First-principles data

Formula & Symmetry & System & Method & Remark & Result \\
\hline
SiC & P6$_{3}$mc, No. 186 & substitutional As on the C site at the (4,1) stacking fault on the (0001) plane, 4H host, Zhdanov sequence running toward the Si-terminated surface, +1 charge state, energy zero at its bulk hexagonal site on the polar SF's lower-energy side & HSE06 on r2SCAN geometries (VASP) & not checked against measurements; uncertain by about 0.005 eV from the potential step across the fault & E$_{site}$ (cubic stacking, 0.3 Å from the fault midplane toward the anion face) 0.103 eV; E$_{site}$ at d = 2.2 Å from the fault center (cation-face side, cubic layer) 0.168 eV; E$_{site}$ (cubic stacking, 2.8 Å from the fault midplane toward the anion face) -0.006 eV \\
GaAs & F$\bar{4}$3m, No. 216 & Te_As at the (111) CTB, polar rotation twin boundary, defect charge +1, with respect to the same defect in the bulk on the lower-energy side & r2SCAN (VASP) & not checked against measurements; uncertain by about 0.005 eV from the potential step across the fault & segregation energy in a hexagonally stacked layer 1.2 Å from the fault centre towards the cation face -0.036 eV; E$_{site}$ (cubic stacking, 2.1 Å from the fault midplane toward the anion face) -0.015 eV; E$_{site}$ at d = 4.5 Å from the fault center (cation-face side, cubic layer) -0.001 eV; E$_{site}$ (cubic stacking, 5.3 Å from the fault midplane toward the anion face) 0.000 eV \\
Ge & Fd$\bar{3}$m, No. 227 & In substituting for Ge at an extrinsic stacking fault (ESF) on (111), net charge -1, measured from its energy on the bulk site & HSE06 on r2SCAN geometries (VASP) & not checked against measurements & segregation energy in a cubic-stacked layer 1.2 Å from the fault centre 0.006 eV; relative energy of the site with local hexagonal stacking at a distance of 2.0 Å from the middle of the fault -0.020 eV; relative energy of the site with local hexagonal stacking at a distance of 4.5 Å from the middle of the fault -0.025 eV \\